First-principles data

According to r2SCAN+rVV10, Mg4Se3S (Pmm2, #25) has a bulk modulus B0 of 53 GPa.
At the DFT (r2SCAN) level, LaOs2Si2 (I4/mmm, #139) shows a bulk modulus B0 of 139 GPa.
According to DFT (r2SCAN), Rb2CdSnTe4 (I-42m) has a bulk modulus B0 of 17 GPa.
At the r2SCAN+rVV10 level, Zr5N2 (C2/c, #15) shows a bulk modulus B0 of 156 GPa.